Calculated properties

## SnGeO<sub>4</sub> (#119), at 20 GPa
DFT-PBEsol results
computed electronic band gap: 2.13 eV

## Al2GaInN4 (No. 121), +2.4% biaxial strain in the (001) plane, other dimensions held
PBEsol+D3(BJ) results
computed electronic band gap: 1.64 eV